First-principles data

Within DD-PBE0 on r²SCAN geometries, interstitial V in amorphous Si3N4 (charge +4, Fermi level at mid-gap, mean over cells' lowest sites) (remark: not checked against measurements; a learned potential made the glass; charge or spin leaves the guest in some cells; the guest binds to a flaw of the glass in some cells) is found to have a formation energy with μ_V set to the energy of an isolated V atom of -0.02 eV.
Within HSE06 on r²SCAN geometries, an extra Ni atom in amorphous Si2N2O (charge +2, Fermi level at mid-gap, mean over cells' lowest sites) (remark: not checked against measurements; a learned potential made the glass; the guest binds to a flaw of the glass in some cells) is found to have a formation energy with μ_Ni set to the energy of an isolated Ni atom of -0.82 eV.
an added Zn atom in a-Si:H (H content 10 at.%) (charge 0, mean over cells' lowest sites) was studied in r²SCAN+rVV10 on r²SCAN geometries (remark: not checked against measurements; a learned potential made the glass; the glass settled further in some cells), where its solution energy relative to bulk Zn equals -0.19 eV and its formation energy with μ_Zn set to the energy of an isolated Zn atom equals -1.88 eV.
Within optB86b-vdW on r²SCAN geometries, manganese at an interstitial site (Mn_{i}) in Ta (#136) (remark: not checked against measurements) is found to have a solution energy of Mn relative to bulk Mn of 1.51 eV.
A palladium dopant on a tungsten site (Pd_{W}) in W2C (#162) was studied in RPBE on r²SCAN geometries (remark: not checked against measurements), where its Pd impurity formation energy, referenced to bulk Pd and bulk W equals 1.10 eV.
Ar at a vacancy trap site in Ir (#225) (Ar next to 12 Ir, including the vacancy's formation, Ar taken from Ar gas) was studied in PBEsol on rescaled r²SCAN geometries (remark: not checked against measurements), where its heat of solution without zero-point correction equals 8.23 eV and its energy of solution corrected for zero-point vibrations using r2SCAN frequencies equals 8.26 eV.
A lanthanum dopant on a tantalum site (La_{Ta}) in Ta5N6 (#193) (the lowest of the inequivalent sites) was studied in PBEsol on r²SCAN geometries (remark: not checked against measurements), where its La impurity formation energy, referenced to bulk La and bulk Ta equals 1.74 eV.
Within HSE06 on r²SCAN geometries, a single La impurity atom in low-density glassy SiO2 (charge +2, Fermi level at mid-gap, mean over cells' lowest sites) (remark: not checked against measurements; the glass is a bond-switching model) is found to have a formation energy with μ_La set to the energy of an isolated La atom of -4.37 eV.